| crystal | system | theory | remark | result |
|---|---|---|---|---|
| clean W(110) surface | reaction [C2H5S]* + Hf(NMe2)4 → NMe2* + [C2H5S]Hf(NMe2)3 (Hf(NMe2)4 = tetrakis(dimethylamido)hafnium) at a full inhibitor layer of ethanethiol (bound by EtSH → C2H5S* + ½ H2; 6.1 per nm²), less one molecule per cell,, 1.48 nm² cell | rev-vdW-DF2//r2SCAN+rVV10 | not checked against measurements; from a constrained structure, not a true saddle | transition-state energy referenced to the reactants at infinite separation 1.54 eV; activation energy from the adsorbed state 2.01 eV |
| the reaction CCCC* → CCC* + C* on Si-terminated MnP-type RhSi(011) (axes b < a < c) | - | optB88-vdW//rev-vdW-DF2 | not checked against measurements | reaction energy relative to isolated adsorbed species, without coadsorbate interactions 1.36 eV |
| C interstitial at the asymmetric Σ33 (-2 -13 5)/(-3 -3 2) grain boundary in bcc Mo (misorientation angle 33.6°) | site ranked 3 of 76 from the most stable by a learned potential, 0.72 solute atoms per nm² | RPBE | not checked against measurements | segregation energy vs. lowest-energy bulk site in Mo (E_seg < 0: bound) -2.03 eV |
| gas-phase ligand exchange between SiH2Cl2 and Al(CH3)3 to form SiHCl2CH3 and AlH(CH3)2 | - | transition-state theory with Eckart tunneling on ωB97M-V//ωB97X-D3(BJ) | not checked against measurements | log10 of the high-pressure-limit rate constant (cm³ molecule⁻¹ s⁻¹) at 100 °C -24.9; log10 of the high-pressure-limit rate constant (cm³ molecule⁻¹ s⁻¹) at 200 °C -22.9; log10 of the high-pressure-limit rate constant (cm³ molecule⁻¹ s⁻¹) at 300 °C -21.5; log10 of the high-pressure-limit rate constant (cm³ molecule⁻¹ s⁻¹) at 400 °C -20.5 |
| interstitial Cl in a non-crystalline In-Ga-Zn mixed oxide (In:Ga:Zn = 1:4:1 by moles of metal) | at a site where it rests at charge -1 as a chloride ion, with Cl bonded to Ga at 2.32 Å, In at 2.61 Å, Fermi level at the conduction band minimum, against ½Cl2 | HISS | a learned potential made the glass; not checked against measurements; one site in one model; includes a lasting rearrangement of the glass | formation energy in charge state -1 -2.27 eV |
| antipolar orthorhombic (Pbca) ZrO2 with Si on 12.5% of the cation sites, with the dopants clustered on neighbouring sites | stress-free, Zr28Si4O64 cell | r2SCAN+rVV10 | - | average volume per cation 32.88 Å^3 |
| GaN | N-site F, neutral, F relaxed off the site, like an interstitial beside a vacancy, averaged over directions | HSE06 (partly with r2SCAN force constants) + T-matrix and Boltzmann transport | the same calculation in r2SCAN missed its lab check; rough, as an atom is too loosely held to be harmonic | lattice thermal conductivity κL (300 K, 1e17 defects/cm³) 237 W/(m K); phonon heat conductivity for 1 × 10¹⁸ defects per cubic centimetre at 300 K 226 W/(m K); lattice thermal conductivity κl (300 K, 1e19 defects/cm³) 175 W/(m K); lattice heat conductivity for 1 × 10²⁰ defects per cubic centimetre at 300 K 78.1 W/(m K) |
| a-ZrO2 | reaction Zr-O + NH3 → Zr-NH2 + H-O of one molecule with one Zr-O bond, at one 2.02 Å bond picked as typical, with the attacked Zr bonded to 7 O, and the leaving O to 3 Zr at angles of 107° and 145° to the bond | rev-vdW-DF2 on r2SCAN+rVV10 geometries | barely checked against measurements; a learned potential made the glass; other bonds change too; probably about 0.2 eV too low, to judge by coupled cluster on molecules; the search is unsure in glasses with a metal; the attacked bond doesn't fully break | ETS (vs. free gas + empty glass) 3.03 eV |
| aqueous [Fe(CN)4(H2O)2]⁻ | octahedral, doublet, ligand bound by 4 C; ligand, in any protonation state: cyanide | B3LYP-D4/C-PCM with no outer waters | - | d(O–H) of the most positively charged hydrogen 0.972 Å; zero-point vibrational energy 220.8 kJ/mol; coordination number of iron 6 |
| (20-21) TB in WC-type MoP | - | r2SCAN | not checked against measurements | work of separation 2.87 J/m^2 |
| tetragonal (P42/nmc) Hf0.5Zr0.5O2 with Bi on 18.8% of the cation sites and compensating vacancies on 4.69% of the O sites | stress-free, one quasi-random Hf13Zr13Bi6O61 cell | HSE06 on r2SCAN+rVV10 geometries | the same calculation in r2SCAN+rVV10 missed its lab check; the tetragonal cell is distorted, and is tetragonal only on average | energy difference from the polar Pca2_1 phase, E − E(Pca2_1) -21.1 meV per formula unit |
| gas-phase reaction TaCl4(OMe) → TaCl3(OMe) + Cl | - | a collision-limit estimate on ωB97M-V//PBE0-D3(BJ) | not checked against measurements | upper-bound log10 k(p→∞) at 200 °C, with k in s⁻¹ -23.4; upper-bound log10 k(p→∞) at 300 °C, with k in s⁻¹ -16.3; upper-bound log10 k(p→∞) at 400 °C, with k in s⁻¹ -11.3 |